DFT results

DFT-PBEsol gives LaMg5 in F-43m a calculated electronic band gap of 0.00 eV.
v2-sregTM predicts that Fe5Si in P-3m1 has a calculated electronic band gap of 0.00 eV.
DFT-HSE06 predicts that PdAgZnAl in P42/mmc has a calculated electronic band gap of 0.00 eV.
HSE06+D3 predicts that CS2 in P42/mnm (0.5 GPa) has a calculated electronic band gap of 3.84 eV.
vdW-DF-C09 gives Hg6Se5Te in P-3m1 (on the lattice of Sn6Se5Te) a calculated electronic band gap of 0.00 eV.
r2SCAN0 predicts that cubic perovskite CsTaO3 has a calculated electronic band gap of 4.06 eV.
ωB97X predicts that ZrS2I2 in P-1 has a calculated electronic band gap of 6.78 eV.
DFT-r2SCAN predicts that SC16 GaAs in Pa-3 (+2% uniaxial strain along [110]) has a calculated electronic band gap of 0.00 eV. When unstrained GaAs (zincblende, F-43m) is measured, the band gap is 1.43 eV.
LDA (VWN) predicts that Hf4BC3 in Pm-3m (ε_[111] = +1.6%, uniaxial) has a calculated electronic band gap of 0.00 eV.
rVV10 gives CH3SnNO in Pnma a calculated electronic band gap of 4.30 eV.
DFT-HSE06 gives MnBr3 in R-3 (spins alternating (10-10) planes) a calculated electronic band gap of 1.38 eV.
PBE0 gives BaSrHgP2 in Cmc21 a calculated electronic band gap of 1.61 eV.
TASK gives AlVO4 in Cmcm a calculated electronic band gap of 3.81 eV.
r2SCAN+D4 gives Cu3AsS4 in P-43m (+1% uniaxial strain along [001]) a calculated electronic band gap of 0.00 eV. In the lab, unstrained Cu3AsS4 (phase not stated) shows a band gap of 1.24 eV (298 K).
DFT-HSE06 predicts that TiCoPtAl in I-4m2 has a calculated electronic band gap of 0.00 eV.
DFT-HSE06 gives Rb2ZnGeSe4 in I-42m a calculated electronic band gap of 2.84 eV.
MN15 gives Cu2Ga4S6IBr in P1 (6 GPa) a calculated electronic band gap of 4.30 eV.
DFT-HSE06 gives Ti2NbMo3 in R-3m a calculated electronic band gap of 0.00 eV.
DFT-HSE06 gives Fe7Si in I4/mmm a calculated electronic band gap of 0.00 eV.
B3LYP predicts that CuIn4AlTe8 in P-42m has a calculated electronic band gap of 1.40 eV.
DFT-HSE06 predicts that BaFeRhO6 in P312 (1.5 GPa) (remark: doubtful) has a calculated electronic band gap of 1.63 eV.
HSE03 gives CaF2 in Fm-3m (ε_biax = -1.5% in the (110) plane) a calculated electronic band gap of 9.13 eV. Experimentally, unstrained CaF2 (Fm-3m) has a band gap of 12.0 eV (approximate value).
HSE06+D3 gives C2H6Hg in P21/c a calculated electronic band gap of 5.34 eV.
BLYP predicts that MnAl in P4/mmm (ε_[110] = -1.5%, uniaxial) has a calculated electronic band gap of 0.00 eV.